Calculated properties

Crystal  Space group  System  Method  Remark  Result
Ga4In4S3Se5  P3m1, No. 156  neutral S-on-Se antisite (site 1 of 5), vs. pure elements, 48 atoms/cell  r2SCAN+rVV10  doubtful: it includes the strain energy of another functional's geometry  defect formation energy -0.3 eV
Ti2CF2  P-3m1, No. 164  neutral F self-interstitial, supercell size: 35 atoms  r²SCAN  -  density of states within about 0.4 eV of the Fermi level 0.308 states/eV per atom
TiZr2N2  C2/m, No. 12  (001) slab, 11.3 Å thick layer  optB88-vdW  -  density of states within about 0.2 eV of the Fermi level 0.581 states/eV per atom
OsRuSe4  P2/m, No. 10  neutral Ru vacancy, supercell size: 24 atoms  MS2  -  calculated widest gap near the Fermi level 0.223 eV; calculated gap between filled and empty levels 0.000 eV